Calculations on Ni substituting for Cu at the Σ5 (310)[001] symmetric tilt grain boundary in fcc Cu (one Ni atom per 0.20 nm² of boundary, pulled along its normal at 0 K with the lateral lattice held, 40-site bicrystal 3.6 Å across at its narrowest with boundaries 12 Å apart) with DFT-PBEsol (remark: not checked against measurements; the boundary hardly binds this guest, so it's unlikely to reach this coverage; usually a few % past an instability) yield an ideal tensile strength (the highest normal stress) of 18.6 GPa.
Calculations on the band of the antisymmetric deformation of CH3 bonded to Si (mixed with the antisymmetric deformation of CH3 bonded to N; 7 modes per cell) at the reacting site after the step SiMe3(NMe2) → SiMe3* + NMe2* on bare monoclinic ZrO2(-111) (1.3 nm² cell) with DFT-PBEsol (remark: such values missed their lab check in r2SCAN+rVV10; the product may have lower forms) yield a harmonic wavenumber (intensity-weighted mean) of 1378 cm-1.
Calculations on the C–Mg complex (C_O–Mg_Hf) in monoclinic hafnium dioxide (charge -1, spin 1/2, on the O site with 3 Hf at a mean 2.08 Å, about C1 symmetry, nucleus: O with 4 Hf at 2.11 to 2.28 Å, 2.54 Å from the atom with the most spin) with DFT-HSE06 (remark: this charge is never the stable one) yield an isotropic ¹⁷O hyperfine coupling a of -16.1 MHz, an axial ¹⁷O hyperfine coupling b (A∥ = a + 2b) of -4.52 MHz, a net spin on the atom (in its Voronoi cell) of 0.034 electrons, a net s spin on the atom (in its PAW sphere) of 0.002 electrons and a net p spin on the atom (in its PAW sphere) of 0.019 electrons.
With HSEsol, we obtain for La on Hf's site next to P on Si's site in HfSiO4 in I41/amd (in its lowest form at each charge) (remark: not checked against measurements) a transition level above valence band (+1/0) of 0.11 eV, a pressure coefficient of the transition level's height above the valence band (+1/0) of 7 meV/GPa and a pressure coefficient of the transition level's depth below the conduction band (+1/0) of 15 meV/GPa.
Calculations on a Ga atom (bonded to 4 O; 3.48 Å from the defect) at an O vacancy with one H 4.0 Å away (charge -1; as H on metal; the missing O was bonded to 2 In and 1 Ga; the metals nearest to the vacant site are Zn at 1.7 Å, In at 2.0 Å, In at 2.5 Å, Zn at 3.0 Å and Ga at 3.5 Å) in amorphous InGaZnO₄ generated with a cooling rate of 270 K/ps with HSE06 on r²SCAN geometries (remark: such values missed their lab check; a learned potential made the glass; it may ionize in a larger cell; metals trap two of the electrons, and in HSE06 such forms are almost never as stable as charge +1) yield a quadrupole coupling C_Q of ⁷¹Ga of 20.2 MHz.
With RPBE on r²SCAN+rVV10 geometries, we obtain for one cesium atom on an unsupported 1H-MoTe₂ monolayer with a pair of tellurium vacancies stacked directly above one another in the two faces (remark: the same calculation in r2SCAN+rVV10 missed its lab check) a binding energy (at its deepest site, against the free atom, positive if bound) of 1.83 eV, an energy relative to the free atom (at the transition state for passing through) of 0.73 eV, an energy relative to an adatom on the pristine sheet (at its deepest site) of -0.88 eV and an energy relative to an adatom on the pristine sheet (at the transition state for passing through) of 1.68 eV.
With HISS, we obtain for a F dopant on an O site in sinoite (disilicon dinitride oxide) (net spin moment: 0 μB for charge +1, 1 μB for charge 0) (remark: one charge is never the lowest (negative U)) a mass-weighted displacement ΔQ between the charge states (+1/0) of 5.58 amu^½ Å and a largest displacement of an atom between the charge states (+1/0) of 0.97 Å.
Calculations on the F–vacancy complex (F_O–V_O) in zirconium orthosilicate in I4₁/amd (net charge 0, electron spin 1/2, roughly Cs local symmetry) with PBEsol on HSE06 geometries (remark: this charge is never the stable one) yield a net spin on all the F atoms of 0.05 electrons, a net spin on all the O atoms of 0.24 electrons, a net spin on all the Si atoms of 0.35 electrons and a net spin on all the Zr atoms of 0.37 electrons.